First-principles data

HSE03 run on SnGePCl, sheet, +0.75% biaxial strain in its plane finished: ionization potential (IP) = 5.8 eV
PBE run on gallium telluride (GaTe), 2D sheet finished: ionization potential (IP) = 5.3 eV
PBE+D3 run on BiSbTe3, 2D sheet finished: ionization potential (IP) = 4.4 eV
r2SCAN run on AlGaTe2, 2D sheet, biaxial in-plane strain ε = +1.6% (remark: doubtful) finished: ionization potential (IP) = 5.7 eV
RPBE run on HfSe6TiZr, 2D sheet, biaxial in-plane strain ε = +1.5% finished: ionization potential (IP) = 5.5 eV
PBE run on AlGe2S5Sb, 2D sheet, biaxial in-plane strain ε = +1.6% (remark: doubtful) finished: ionization potential (IP) = 5.1 eV
PBEsol run on Bi2GeTe4, 2D sheet (remark: doubtful) finished: ionization potential (IP) = 5.3 eV
PW91+U run on copper tungsten sulfide (Cu2WS4), 2D sheet finished: ionization potential (IP) = 5.9 eV
HSE06 run on Mo3SSe5, 2D sheet, biaxial in-plane strain ε = +1.5% (remark: doubtful) finished: ionization potential (IP) = 6.0 eV
BLYP+D3 run on antimony sulfide (Sb2S3), 2D sheet, biaxial in-plane strain ε = +1% finished: ionization potential (IP) = 5.8 eV
r2SCAN+rVV10 run on Hf2S2Se4Zr, 2D sheet, uniaxially strained in-plane by +2.25%, normal to a shortest lattice vector (remark: doubtful) finished: ionization potential (IP) = 6.1 eV
PBE run on SnBiSbTe4, sheet, +1% biaxial strain in its plane finished: ionization potential (IP) = 5.1 eV